Computed values

| Formula | Space group | Functional | Remark | Electron band mass [m0] |
|---|---|---|---|---|
| Na2SbO3F | I4mm, #107 | PBEsol+D3 | - | 0.36 |
| CuCaTeF | P4/nmm, #129 | DFT (PBEsol) | - | 0.24 |
| BiIn2LaTe3S | Pm, #6 | r2SCAN meta-GGA | - | 0.30 |
| CsScS2 | C2/c | r²SCAN+SOC | - | 1.46 |
| Cd2Mg4TeSe5 | P1, #1 | DFT-LDA | - | 0.15 |
| SnGa2CdO6 | P-3m1, #164 | TASK | - | 0.34 |
| AlAuSe2 | I-42d, #122 | TASK | - | 0.15 |
| La4Y2O9 | P-3m1 | DFT (PBEsol) | - | 1.18 |
| Hg3Cd3S2Se4 | P1, #1 | HSE06 hybrid DFT | - | 0.07 |
| InNaBr4 | I-4, #82 | r²SCAN+rVV10 | - | 0.61 |
| Sc2Se3 | R-3c | r2SCAN meta-GGA | - | 1.08 |
| PbK2Cl6 | P-3m1, #164 | mBEEF | - | 0.61 |
| Al2CaB2O7 | R32, #155 | DFT (PBEsol) | - | 0.54 |
| Pb4SnSe4Te | R3m, #160 | HSE06 hybrid DFT | doubtful | 0.13 |
| SnGa2MgN4 | I-42m, #121 | DFT-LDA | - | 0.14 |
| H2InBr5 | P1, #1 | optB88-vdW | - | 0.65 |